According to HSE06 hybrid DFT, a copper substitutional in Si (charge 0, spin 1/2, about Cs symmetry, nucleus: Si with 4 Si at 2.36 to 2.37 Å, 3.87 Å from the atom with the most spin, mean of 2 alike) (remark: not the lowest state that a search found; not HSE06's ground state; may be spin-contaminated; sensitive to the k-mesh; the isotropic part lacks core polarization) has a ²⁹Si HFC Axx (principal value of smallest magnitude) of -8.68 MHz, a ²⁹Si hyperfine parameter A2 (principal values ordered by magnitude) of -9.00 MHz and a largest-magnitude principal component of A(²⁹Si) of -19.7 MHz. At the CCSD(T)//ωB97X-D3(BJ) level, NCO⁻ formation from AlH(NCO) by gas-phase DEA with loss of neutral AlH (remark: not checked against measurements) shows a 0 K thermochemical threshold energy of 0.20 eV. At the PBEsol + Landauer transport level, Ti at the Σ13(510)[001] symmetric tilt GB in bcc Mo (substituting for Mo, 3.95 solute atoms per nm²) (remark: the same calculation in r2SCAN missed its lab check on pure metals' clean boundaries; may not be converged) shows a ΔγGB (specific resistance change from the clean GB) of 0.091 fΩ m², a Sharvin-corrected specific resistance of 0.651 fΩ m², an average electron reflection coefficient of 45.3 % and a specific Landauer conductance (per unit area) of 0.6959 ×10¹⁵ S/m². At the r2SCAN+rVV10 level, tetragonal Hf₀.₅Zr₀.₅O₂ in P42/nmc with non-compensating O vacancies at 1.56% of the O sites (clamped to the polar phase's (111) plane at 0% biaxial strain, in its own lowest orientation, one quasi-random Hf16Zr16O63 cell) shows an effective coordination number of Hf of 6.6, a mean bond length around Hf of 2.139 Å, an effective coordination number of Zr of 6.5, a mean bond length around Zr of 2.153 Å, an effective coordination number of O of 3.3 and a mean bond length around O of 2.145 Å. According to r2SCAN+rVV10 on rescaled r2SCAN geometries, vacancy-trapped hydrogen in Rh (Fm3̄m) (H next to 3 Rh, including the vacancy's formation, H taken from H2 gas) (remark: not checked against measurements) has an energy of solution ΔE_sol (ZPE not included) of 1.73 eV and an E_sol incl. r2SCAN ZPE of 1.76 eV. According to r2SCAN with semicore states, an O atom (bonded to 1 Ga and 3 Zn at 1.93 to 2.02 Å) in low-density a-InGaZnO₄ model with ρ = 5.53 g·cm⁻³ (defect-free, quenched sample 7) (remark: such values missed their lab check; a learned potential made the glass) has a C_Q (e²qQ/h) of ¹⁷O of 2.20 MHz. At the HSE06 + transition-state theory with r2SCAN prefactors level, interstitial hydrogen in amorphous indium zinc oxide (In:Zn = 1:3) (mean over samples) (remark: a learned potential made the glass; the activation energy is too high, to judge by measurements) shows an Ea of defect diffusion in charge state +1, 100–400 °C of 1.33 eV. According to r2SCAN+rVV10, wz-Al₀.₇₅Sc₀.₂₅N with Zr and compensating vacancies on 18.8% and 6.25% of the cation lattice sites, respectively (stress-free, one quasi-random Al24Sc12Zr9N48 cell) has a mean Born effective charge of aluminum at right angles to the c axis of 2.71 e, a mean Z*zz of Al (z ∥ c) of 2.96 e, a mean Born effective charge of zirconium at right angles to the c axis of 4.08 e, a mean Z*zz of Zr (z ∥ c) of 4.64 e, a mean Born effective charge of scandium at right angles to the c axis of 3.12 e and a mean Z*zz of Sc (z ∥ c) of 3.52 e. At the rev-vdW-DF2 level, the dissociation of adsorbed Al(CH₃CH(CH₂)CH₃)2Br into adsorbed Al(CH₃CH(CH₂)CH₃)2 and Br on Al-terminated Al₃Ti(110) (remark: this method missed its lab check) shows an activation energy (Ea) relative to the adsorbed reactant state of 0.06 eV and a transition-state energy referenced to the vapor-phase reactant of -1.36 eV. According to ωB97X-D3(BJ), gaseous CuH(P(CH3)3) has an electric dipole moment of 7.26 D. At the DFT-LDA level, (Be, F) co-doped rutile TiO₂ with 1 Be replacing Ti and 2 F replacing O in 8 formula units (lowest arrangement found, stress-free, space group Cm, the ideal rutile cell's axes a ≤ b) (remark: not checked against measurements) shows a lattice parameter a of 4.548 Å, a b-axis length of 4.587 Å, a unit-cell dimension c of 2.901 Å, a unit-cell volume per formula unit (V/Z) of 30.26 Å^3 and a max. cell-angle deviation from 90° of 0.5 deg. According to HSE06-D3//r2SCAN+rVV10, ZnEt2 adsorbed on Si0.5Ge0.5(100)-(2×1), with one Cl on each dimer atom (coverage 0.82 per nm², intact) (remark: not checked against measurements; one random arrangement of the alloy; at best metastable, as a reacted form is lower in r2SCAN+rVV10) has an adsorption energy, negative when adsorption is favourable of -0.46 eV. According to r2SCAN+rVV10, SiMe3(NEt2) adsorbed on Co(0001), with a full layer of H in fcc hollows (coverage 1.19 per nm², intact) has a net charge of the adsorbed species by Bader partitioning of 0.01 e, a work function change upon adsorption of -0.25 eV and a magnitude of the net Hirshfeld spin moment on the adsorbate of 0.00 μ_B. According to RPBE//r2SCAN+rVV10, the reaction Sn (second layer) + Si (top layer) → Sn (top layer) + Si (second layer) (direct exchange between the top two layers; the two bonded atoms swap places directly, with no adatom or vacancy to help) on Cl-terminated Si(001)-(2×1) under +3.0% in-plane strain (2.51 nm² cell) (remark: not checked against measurements) has a reaction energy (negative = exothermic) of 0.02 eV. At the optB88-vdW//rev-vdW-DF2 level, the reaction Ru(PhEt)* + O* → Ru(cyclo[C(CHCH3)CHCHCHCHCH])* + OH* on Ru(0001) (PhEt: ethylbenzene) (remark: this method puts whole depositions too far uphill) shows a reaction energy at infinite separation of the adsorbed species of 0.43 eV. According to DD-PBE0, oxygen vacancy in 1:1:2 amorphous In-Ga-Zn oxide (In:Ga:Zn cation ratio) (Fermi level at the conduction band minimum, against ½O2) (remark: a learned potential made the glass; not checked against measurements) has a σ over samples of min E_f + Em (long-range), charge +2 of 0.19 eV. According to G0W0@r2SCAN + r2SCAN relaxation energies, Au on Zr's site in HfZrO4 (P21) (an ordered alloy) (remark: spin-orbit coupling matters here, and is left out; less sure for a partly filled d or f shell; the host's gap may be too narrow; not converged with the cell's size; not checked against measurements) has a (1+/0) donor level above the valence band of 1.25 eV, a (0/1−) acceptor level above the valence band of 1.37 eV, a (1−/2−) double acceptor level above the valence band of 2.85 eV and a (2−/3−) triple acceptor level above the valence band of 3.29 eV. At the r2SCAN meta-GGA level, an O atom (bonded to 3 In and 1 Zn; 3.05 Å from the defect) at an O vacancy holding two H (charge +2; as one H on metal and a hydroxyl; the missing O was bonded to 3 In and 1 Zn; nearest metals In at 2.0 Å, In at 2.5 Å, In at 2.6 Å, Zn at 2.6 Å and In at 3.6 Å) in In-Ga-Zn oxide (amorphous, 5:1:3 metal atomic ratio) (remark: such values missed their lab check; a learned potential made the glass) shows a C_Q (e²qQ/h) of ¹⁷O of -2.47 MHz and an EFG asymmetry parameter η of 0.88. According to one-shot HSE06 on r2SCAN+rVV10 orbitals and geometries, an isolated slab with 8 metal-atom layers built from bulk non-polar Pbcn ZrO₂ in the (101) orientation (indexed on a 5.0 × 5.6 × 5.2 Å cell, with 3 H2O taken up on each face per 41 Å² cell) (remark: the same calculation in r2SCAN+rVV10 missed its lab check; the Pbcn crystal isn't quite a minimum) has a γ_surf (mean of both faces, relative to the crystal and free H2O at 0 K) of -0.02 J m-2. At the r2SCAN+rVV10 level, Mg and Si co-doped wurtzite GaN (8.33% and 8.33% of cation sites, respectively) ((0001) film at 0% biaxial strain, one quasi-random Ga40Mg4Si4N48 cell) (remark: not checked against measurements) shows a static k value perpendicular to the c-axis at fixed strain of 9.58 and a low-frequency dielectric constant for E ∥ c, clamped cell of 10.59. According to transition-state theory on PBEsol with r2SCAN+rVV10's prefactor, the Mo monomer on W(110) with a quarter of the first-layer atoms replaced by Si (remark: not checked against measurements; the added element's arrangement is assumed; the prefactor is assumed, and may be tenfold off) has a kex per path, adatom ↔ surface atom (T = 25 °C) of 120 s⁻¹, a kex per path, adatom ↔ surface atom (T = 100 °C) of 17000 s⁻¹, a kex per path, adatom ↔ surface atom (T = 250 °C) of 4.4e+06 s⁻¹ and a kex per path, adatom ↔ surface atom (T = 400 °C) of 9.6e+07 s⁻¹. According to DFT-LDA, ZnO (wurtzite, P6_3mc) (stress-free, single domain) has a 33 component of the piezoelectric stress tensor e of 1.32 C m⁻², a 31 component of the piezoelectric stress tensor e of -0.69 C m⁻², a 15 component of the piezoelectric stress tensor e of -0.53 C m⁻² and an effective piezoelectric stress coefficient e31,f of a clamped film of -1.37 C m⁻². At the PBEsol ΔSCF on r2SCAN+rVV10 geometries level, a C atom (in a molecule with no bond to the surface; bonded to 3 H and Si; one of 3 alike) of intact adsorbed SiMe3(NEt2) on α-cristobalite SiO₂(101) with 4.9 Q³ silanols/nm² (coverage 0.61 per nm²) (remark: not checked against measurements) shows a core-level C 1s binding-energy shift (relative to C bonded to 3 H and Si in gaseous SiMe3(NEt2)) of -0.13 eV. According to rev-vdW-DF2, the reaction SiCl₃CH₂CHCH₂* → CH₂CHCH₂* + SiCl₃* on Si-terminated IrSi(011) (axes b < a < c) has a length of the breaking C-Si bond in the transition state of 2.60 Å, a TS imaginary mode frequency with a frozen slab (absolute value) of 217 cm-1, a transition-state net Bader charge of the adsorbate of -1.08 e and a change in forward activation energy on including zero-point energy of -0.06 eV. At the r2SCAN+rVV10 level, SiHMe3 adsorbed on bare AlN(10-10) (coverage 1.08 per nm², intact) (remark: not checked against measurements; at best metastable, as a reacted form is lower in r2SCAN+rVV10) shows an adsorption energy, negative when adsorption is favourable of -1.05 eV. At the r2SCAN meta-GGA level, Si on C's site next to a vacancy of C in 4H-SiC (P63mc) (4H polytype, charge +2, on the C site with 4 Si at 1.89 Å, atom: Si with 4 Si at 2.15 to 2.20 Å, part of the defect) (remark: leaves out electrons in basins with no nucleus) shows a ground-state partial charge on silicon from Bader analysis of 1.41 e. According to rev-vdW-DF2, AbbA-BccB-CaaC-stacked 3-layer GaS (sites lettered from the bottom, anions in capitals) (remark: not checked against measurements) has an interlayer gap d between layers 1 and 2 from the bottom, measured between facing atomic planes of 3.127 Å and an interlayer gap d between layers 2 and 3 from the bottom, measured between facing atomic planes of 3.127 Å. According to HSE06 hybrid DFT, manganese substituting for hafnium in monoclinic HfO₂ (charge +2, spin 5/2, about C1 symmetry, nucleus: O with 1 Mn at 1.88 Å and 3 Hf at 2.18 to 2.31 Å, 1.88 Å from the atom with the most spin) has a smallest-magnitude principal value of the ¹⁷O hyperfine tensor of -0.78 MHz, a ¹⁷O principal hyperfine coupling constant (middle by magnitude) of -0.91 MHz, a principal component of A(¹⁷O) with the largest absolute value of 7.19 MHz and a core spin-polarisation contribution to A_iso(¹⁷O) of -0.93 MHz. At the vdW-DF2 level, COS adsorbed on Ir(111), with a quarter layer of O in fcc hollows (2×2) (coverage 0.98 per nm², reacted: split into CO (on Ir) and S (on Ir), 1 S-C bond opened) (remark: not checked against measurements; other products may be lower) shows an energy of reactive adsorption from the gas phase, negative for exothermic adsorption of -2.08 eV. At the PW6B95-D3(BJ)//ωB97X-D3(BJ) level, the gas-phase reaction HfCl4 + SiH3OH → Hf(OSiH3)Cl3 + HCl (second reactant: a molecular model of a lone silanol, in its smallest model; surface modeled: silica) (remark: not checked against measurements) shows an enthalpy of the singlet transition state relative to the separated reactants at 298 K of -4.5 kJ/mol. According to rev-vdW-DF2, the reaction 6 Al(CH3CH(CH2)CH3)3(g) + 1/2 [ScCl3]2(g) → Al3Sc(s) + 3 Al(CH3CH(CH2)CH3)2Cl(g) + 12 CH3C(CH2)CH3(g) + 6 H2(g) (remark: this method missed its lab check, putting depositions too far uphill) has a reaction energy (electronic) of 8.12 eV, a ΔrG at 200 °C, pi = 1 bar for every gas of -3.79 eV, a ΔrG at 300 °C, pi = 1 bar for every gas of -5.91 eV and a ΔrG at 400 °C, pi = 1 bar for every gas of -8.04 eV. According to scalar-relativistic r2SCAN, the isolated neutral Na–Br diatomic system (lowest electronic state found, relative to the separate atoms) (remark: not checked against measurements) has an interaction energy ΔE_int at 0.5 Å of 794.4 eV, an interaction energy ΔE_int at 0.6 Å of 465.9 eV, an interaction energy ΔE_int at 0.7 Å of 273.4 eV, an interaction energy ΔE_int at 0.8 Å of 162.9 eV, an interaction energy ΔE_int at 0.9 Å of 100.8 eV and an interaction energy ΔE_int at 1 Å of 65.15 eV.